Simulation summary

trigonal Hf2Se3Te [P3m1] by PBE+D3(BJ) => cell length a 3.672 Å, lattice parameter c 13.03 Å
ZrV2O6H2, nanosheet by HSE06 => ionisation energy 8.79 eV